Calculated properties

C-type scandium sesquioxide, complex of an yttrium atom occupying a scandium lattice site and a vacant scandium site (Y_Sc–Va_Sc), most stable configuration on the diffusion path | PBEsol (remark: a rival form or path lies close; not checked against measurements) | lowest principal value of the force dipole tensor at defect charge q = -3, Fermi level at the top of the valence band (positive when it dilates the crystal) 13.6 eV | middle principal elastic dipole moment at charge -3, Fermi level at VBM (sign convention: positive expands the crystal) 18.2 eV | highest principal component of the elastic dipole tensor, P_max (charge state -3, Fermi level at the valence band maximum, positive for expansion of the host) 23.4 eV
Mo at the coincidence boundary between W (001) and TiN (001), solute coverage 1 atom per 0.80 nm², 8:9 coincidence cell, 45° rotation, TiN strained -0.2% and -0.2% | r²SCAN (remark: not checked against measurements; an idealized interface, with no sites tried inside the TiN) | min E_seg vs. substitutional solute in bulk W (E_seg < 0: segregation favored) -0.41 eV
SiO₂ (silicon(IV) oxide), O recoil, 180-atom α-quartz-type supercell at 0 K, 51.4 eV transferred to a primary knock-on atom with 2 bonded Si neighbors, impulse approx. 3° from a PKA→Si bond vector and 3° from the direction toward a bonded neighbor, polar angle 71° from c, Si atom at forward distance 1.6 Å and perpendicular distance 0.1 Å, individual trajectory | r2SCAN molecular dynamics (remark: the pseudopotentials are a few % off in the closest collision) | potential energy relative to the perfect crystal at 313.14 fs 28.93 eV | potential energy relative to the perfect crystal at 470.82 fs 24.78 eV | potential energy relative to the perfect crystal at 702.04 fs 21.00 eV
Ru(DMPD)(EtCp)/H₂ thermal ALD process for Ru on Ru(101̄5), doses: 10 Pa for 2 s then 100 Pa for 10 s, with 5 s purges, dmpd: 2,4-dimethylpentadienyl | a mean-field microkinetic model on optB88-vdW//rev-vdW-DF2 (worse than guessing on published processes) (remark: this model missed its lab check; every site acts as a step edge in the model; the precursor already loosens a ligand as it lands; the model has no sink for the precursor's carbon, so any that stays limits growth; no growth of Ru, with solid C favoured; that may be false, as this functional puts deposition too far uphill) | net number of Ru atoms deposited per unit area per cycle at 100 °C 0.00 atoms/nm² | net number of Ru atoms deposited per unit area per cycle at 300 °C 0.056 atoms/nm²
α-aluminum(III) oxide (space group R3̄c), complex of a silicon atom occupying an aluminum lattice site and a zinc atom occupying an aluminum lattice site (Si_Al–Zn_Al), charge -1, spin 1/2, about C1 symmetry, nucleus: Al with 6 O at 1.84 to 1.97 Å, 3.37 Å from the atom with the most spin | HSE06 (remark: this charge is never the stable one; the isotropic part lacks core polarization) | aluminum-27 A-tensor principal value closest to zero 17.1 MHz | ²⁷Al principal hyperfine constant Aii (middle in magnitude) 17.2 MHz | ²⁷Al principal hyperfine constant Aii (largest in magnitude) 20.4 MHz
the reaction CCHCH2O* → CCHCHO* + H* on Pt(111) | r2SCAN+rVV10//rev-vdW-DF2 (remark: the same calculation in rev-vdW-DF2 missed its lab check) | activation energy (Ea) relative to the adsorbed reactant state 0.46 eV
HfF₄(100) with one added HfF₄ unit, ligand transfer F* + Sn(acac)2 → acac* + SnF(acac), which hands acac to the added Hf atom (originally bonded to 6 F), 1.52 nm² surface cell | HSE06-D3(BJ)//r2SCAN+rVV10 (remark: not checked against measurements) | energy of the deepest minimum found relative to the separated reactants -3.09 eV | ΔE (most strongly bound state found → separated products) 1.95 eV
H₂O* → OH* + H* on Mo(110) already carrying 8.9 × 10¹⁴ Cl adatoms/cm², surface cell area 1.12 nm² | rev-vdW-DF2 (remark: this method missed its lab check on clean surfaces' barriers; the barrier may be too high, as the path starts above the reactants' lowest state; the layer rearranges into a higher form than its reference, and a lower one may exist; it binds differently on the clean surface) | ETS(covered) − ETS(clean), both relative to the gas phase 1.16 eV
aqueous conversion of [Co(C2HO4)(H2O)5]²⁺ (octahedral, singlet, ligand bound by 1 carboxyl O, protonated at carboxyl O) to [Co(C2HO4)(H2O)4]²⁺ (octahedral, singlet, ligand bound by 2 carboxyl O, protonated at carboxyl O), balanced by liquid water; ligand, in any protonation state: oxalate | r2SCAN-D4/SMD//B3LYP-D4 with no outer waters (remark: not checked against measurements) | change in standard Gibbs free energy at 25 °C -1.5 kJ mol⁻¹
ZrAl₃ (zirconium trialuminide) (space group I4/mmm), D0₂₃ type, tensile loading in the [001] direction under uniaxial stress | r²SCAN | strain energy at 1% tensile strain 1.1 meV per atom | strain energy at 2.5% tensile strain 6.7 meV per atom | strain energy at 5% tensile strain 25.4 meV per atom | strain energy at 7.5% tensile strain 55.1 meV per atom | strain energy at 10% tensile strain 94.2 meV per atom | strain energy at 12.5% tensile strain 140.8 meV per atom
wurtzite gallium mononitride, complex of an iron atom occupying a gallium lattice site and a phosphorus atom occupying a nitrogen lattice site (Fe_Ga–P_N), most favourable atomic arrangement for each defect charge | DD-r2SCAN (remark: not checked against measurements) | charge-state -1 relaxation volume, Fermi level pinned to the valence band edge 15.9 Å3 | relaxation volume of the defect with charge -1, electron chemical potential at the CBM 9.9 Å3 | change in formation energy per unit tensile biaxial strain in the (001) plane for charge state -1 with the Fermi level at the valence band maximum -310 meV/% | strain derivative of the defect formation energy for uniaxial stress along [100] (tensile strain positive), charge state -1, EF at the VBM, minimum over defect orientations -112 meV/% | maximum strain derivative of the defect formation energy over orientations, uniaxial tension along [100], charge state -1, Fermi level at the VBM -100 meV/%
amorphous ternary oxide containing indium and zinc in a mole ratio of 1 to 1, O atom (bonded to 2 In and 2 Zn; to 1 In and 3 Zn without the defect; 1.90 Å from the defect) at an O vacancy with one H 3.6 Å away (charge -1; as H on metal; the missing O was bonded to 1 In and 3 Zn; the metals nearest to the vacant site are In at 2.0 Å, Zn at 2.1 Å, In at 2.4 Å, In at 2.6 Å and Zn at 3.1 Å) | LAK on r2SCAN geometries (remark: such values missed their lab check; a learned potential made the glass; it may ionize in a larger cell; metals trap two of the electrons, and in HSE06 such forms are almost never as stable as charge +1) | C_Q(¹⁷O) 2.51 MHz